Calculated properties

According to r2SCAN-D4//ωB97X-D3(BJ), the gas-phase silylation TiCl4 + Si2H6 → Ti(SiH3)Cl3 + SiH3Cl (remark: not checked against measurements) has a reaction enthalpy at 298 K of 86.2 kJ/mol.
At the ωB97M-V//PBE0-D3(BJ) level, the gas-phase reaction Ti(NMe2)3(OEt) → Ti(NMe2)3(OH) + C2H4 (remark: not checked against measurements) shows a reaction enthalpy at 298 K of 64.6 kJ/mol, a Gibbs energy of reaction at 298 K and 1 bar of 15 kJ/mol, a Gibbs energy of reaction at 500 K and 1 bar of -21 kJ/mol and a Gibbs energy of reaction at 700 K and 1 bar of -59 kJ/mol.
At the PBE0-D3(BJ) level, the gas-phase reaction Al(CH3)2F → Al(CH2)F + CH4 (remark: not checked against measurements) shows a reaction enthalpy at 298 K of 302.0 kJ/mol and a reaction entropy at 298 K and 1 bar of 131 J/(mol K).
According to PBE0-D3(BJ)//ωB97X-D3(BJ), the gas-phase reaction Si(OCH3)3(CH2CH2CH3) + HOSiH2OSiH2OH → Si(OCH3)2(CH2CH2CH3)(OSiH2OSiH2OH) + CH3OH (second reactant: a molecular model of a pair of neighbouring silanols; surface modeled: silica) (remark: not checked against measurements) has a reaction enthalpy at 298 K of -47.2 kJ/mol.
At the CCSD(T)//ωB97X-D3(BJ) level, the gas-phase reaction Si(CH3)3(OCH3) + Si(OH)3(Si(OH)3) → Si(CH3)3(Si(OH)3) + Si(OH)3(OCH3) (second reactant: a molecular model of an oxygen vacancy, which is an Si-Si bond; surface modeled: silica) (remark: not checked against measurements) shows a reaction enthalpy at 298 K of -17.2 kJ/mol.
According to CCSD(T)//PBE0-D3(BJ), the gas-phase reaction WO2HCl → WO2 + HCl (remark: not checked against measurements) has a reaction enthalpy at 298 K of 352.7 kJ/mol.
According to ωB97M(2)//PBE0-D3(BJ), the gas-phase reaction MoH2Cp2 → MoCp2 + H2 (remark: not checked against measurements) has a reaction enthalpy at 298 K of 135.1 kJ/mol.
At the r2SCAN-D4//ωB97X-D3(BJ) level, the gas-phase ligand exchange MoO2(acac)2 + Si2H6 → MoH(O)2(acac) + CH3C(O)CHC(CH3)OSiH2SiH3 (acac: acetylacetonate) (remark: not checked against measurements) shows a reaction enthalpy at 298 K of 101.3 kJ/mol.